DFT results

Formula, Symmetry, Case, Functional, Remark, Result
In4Sn4BiSb3, P-43m, -, r2SCAN+rVV10+SOC, doubtful: the cell and its end members may not have kept one structure, mixing energy relative to InSnBi and InSnSb in the F4̄3m structure -2.016 meV atom⁻¹
tetragonal GdTeSe₂O, "P4/nmm, tetragonal", on the lattice of LaTeSe2O, r2SCAN meta-GGA, -, minimum optical phonon frequency ω_min at the Γ point (imaginary modes negative) 32.73 cm⁻¹
tetragonal Ti₂MoPd, "P4/mmm, tetragonal", -, N12, -, heat of formation -0.39 eV per atom
ZrSnO4, I-4m2, "+2.4% biaxial strain in the (001) plane, other dimensions held", r2SCAN meta-GGA, -, mean nearest-neighbor separation 2.104 Å; minimum first-shell coordination distance d_min of Zr 2.114 Å; maximum first-shell bond length around zirconium 2.171 Å
trigonal PbCd₂SSe₂, "P3̄m1, trigonal", on the lattice of PbSn2SSe2, HSE06 hybrid DFT, -, calculated Eg^dir 1.379 eV
HgZn3SSe3, Cm, -, DFT (PBEsol), -, electron effective mass m* 0.06 m_e
monoclinic NaCdGaTe₃, "Cm, monoclinic", -, DFT (PBEsol), -, density 4.746 g/cm3; mean nearest-neighbor separation 2.702 Å; lattice parameter a 15.24 Å; unit-cell parameter b 4.417 Å; lattice parameter c 6.806 Å; lattice angle β of the conventional cell 116.1 degrees
hexagonal Mg₇Sn, "P6̄m2, hexagonal", -, DFT (PBEsol), -, atomic volume 22.5 Å³ per atom
tetragonal Si₅Ge, "I4̄m2, tetragonal", -, r2SCAN meta-GGA, -, density 2.876 g/cm3; mean nearest-neighbor separation 2.364 Å; lattice parameter a 3.871 Å; lattice parameter c 16.42 Å; mean distance d_avg of the 4 nearest atoms from the Ge site 2.391 Å
hcp silver, -, +6.75% shear strain between [0001] and [11-20], r2SCAN+SOC, -, D(E) averaged from about 0.2 eV below to about 0.2 eV above EF 0.266 states/eV per atom; average Fermi velocity 13.93 10⁵ m/s; strain energy Es 5.734 meV atom⁻¹; shear stress component 1.570 GPa
trigonal ordered Mg₀.₁₂₅Zn₀.₈₇₅S, "P3m1, trigonal", -, r2SCAN meta-GGA, -, heat of formation -1.07 eV per atom
quaternary Heusler MnCoNiSn, "F4̄3m, cubic", -1% biaxial strain in the (001) plane, PBEsol+DMFT, -, calculated energy band gap 0.00 eV